DFT results

fifth transition state in the aqueous cleavage of the Ge-O bond of Ge(OH)F2-OGe(OH)3 (a cluster model of GeO2) by HF2⁻, 3 further explicit waters, etchant at 1 mol/L, associative path; at this point: H transfer
functional: B3LYP-D4/C-PCM
Ge–O distance to the leaving group: 1.957 angstrom
imag. freq. (abs. value): 597 cm^-1

monoclinic HfO2 [#14], Cu_i-S_O complex, charge +2, spin 1/2, on the O site with 3 Hf at a mean 2.08 Å, about C1 symmetry, nucleus: S with 1 Cu at 2.25 Å and 3 Hf at 2.40 to 2.49 Å, part of the defect, 2.25 Å from the atom with the most spin
functional: PBEsol on HSE06 geometries
quadrupole coupling constant (QCC) eQV_zz/h for sulfur-33: -19.5 MHz
local spin population from Voronoi analysis: 0.166 electrons

InAlP2 [P-4m2], Ta on In's site
functional: DFT-r2SCAN
remark: the spin is unsure
number of unpaired spins in charge state +2: 0.0
number of unpaired spins in charge state +1: 1
number of unpaired spins in charge state 0: 2
on-site magnetic moment of Ta in the +1 charge state, integrated over the PAW sphere: 0.64 μB
on-site magnetic moment of Ta in the 0 charge state, integrated over the PAW sphere: 1.13 μB

monoclinic InGaZnO4 [#10], v_In-Si_Ga complex, ordered cations, on the In site with 6 O neighbours (mean 2.19 Å), spin 1 μB at q = +1 and 2 μB at q = 0, metastable configuration at q = +1 and 0
functional: DD-r2SCAN
remark: the same atoms are lower as another defect; may be a broken-symmetry spin state; one charge is never the lowest (negative U)
configuration coordinate displacement ΔQ for the +1/0 transition: 3.02 amu^½ Å
largest single-atom relaxation between charge states +1 and 0: 0.20 angstrom

gas-phase ligand exchange AlH(CH3CH(CH3)O)(CH3) + AlH3 → AlH2(CH3CH(CH3)O) + AlH2(CH3)
functional: PBE0-D3(BJ)//ωB97X-D3(BJ)
remark: not checked against measurements
298 K reaction enthalpy: 2.7 kJ mol⁻¹

clean (111) surface of germanium in its 2×2 adatom reconstruction, reaction P(SiH3)3(g) → P(SiH3)2* + SiH3* (dissociative adsorption; P(SiH3)2 goes to the Ge adatom and SiH3 to the Ge rest atom) at an adatom and the nearest rest atom (bare Ge and bare Ge), surface cell area 1.66 nm²
functional: RPBE//r2SCAN+rVV10
remark: r2SCAN+rVV10 missed its lab check on barriers
surface reaction barrier from the adsorbed reactant, E_act: -0.12 eV
transition state energy with respect to the isolated reactants: 0.45 eV
reverse barrier: 0.90 eV
overall energy barrier (largest rise from any state to a later one): 0.58 eV

clean a-Al2O3 slab, C atom (bonded to 3 H and Ga; one of 2 alike) of intact adsorbed GaMe3, coverage 0.90 × 10¹⁴ cm⁻²
functional: PBEsol ΔSCF on r2SCAN+rVV10 geometries
remark: its lab check passed, but had no case like this; one small patch, and a learned potential made the glass; partly dissociated, with a bond stretched by over 18%; at best metastable, as a reacted form is lower
EB(C 1s) (adsorbate-free surface E_vac = 0, calibrated to one experimental line): 289.73 eV

reaction Ti(N(CH3)2)3(Cp)* + H* → Ti(N(CH3)2)3* + CpH* on Si/Ti-terminated C54-TiSi2(131) (axes a < b < c)
functional: RPBE//rev-vdW-DF2
remark: an adsorbate's ring lies on the surface, and has nearly left its metal; only an estimate, as no saddle converged
Ea relative to separately adsorbed reactants: 0.38 eV

hexagonal Ru [#194], interstitial-substitutional C-S pair (S on the Ru site), supercell with 96 lattice sites
functional: DFT-r2SCAN
remark: not checked against measurements; the interaction reaches far, so further shells and periodic images may matter
binding energy of the lowest-energy configuration found (positive = attractive): 0.586 eV

α-cristobalite SiO2(101) with 4.9 single silanols per nm², after adding 2.5 HF per nm², one impact of a neutral 25 eV Ar atom, normal incidence, impact line 1.30 Å from an O atom 1.1 Å below the top and 0.26 Å from a Si atom 2.1 Å below the top, slab at 0 K
functional: r2SCAN molecular dynamics
remark: not checked against measurements; one trajectory, not a mean
number of broken bonds remaining in the slab: 0.00

hexagonal SiC [#186], sulfur substituting for carbon at a (0001) quadruple Shockley-type stacking fault, (4,4) in Zhdanov notation,, polytype 4H, Zhdanov numbers along the outward normal of the Si face, net charge 0
functional: PBEsol on rescaled r2SCAN geometries (VASP)
remark: not checked against measurements; the charge may not stay on the guest; a lower structure may be missing
segregation energy E_seg from a hexagonal site in the bulk to the site nearest the stacking-fault plane (negative values indicate attraction): -0.678 eV
minimum segregation energy near the stacking fault (bulk h-site reference, negative for binding): -0.906 eV

surface reaction Rh(CH2CHCH2)(CO)2* → Rh(CH2CHCH)(CO)2* + H* over MnP-structured RhSi(011), Si-terminated, axes b < a < c, with a preadsorbed Cl density of 7.6 per nm², 1.58 nm² surface supercell
functional: RPBE//rev-vdW-DF2
remark: the layer rearranges into a higher form than its reference, and a lower one may exist; the barrier may be too low, as DFT didn't follow the whole path
TS energy vs. gas-phase reactant: 2.87 eV
TS energy shift, covered minus clean surface, gas-referenced: 2.69 eV